Formula & Symmetry & Method & Remark & Formation energy [eV/atom] \\
\hline
TiPdSi$_{2}$ & P2$_{1}$/m, #11 & PBE & doubtful: it includes the strain energy of another functional's geometry & -0.5 \\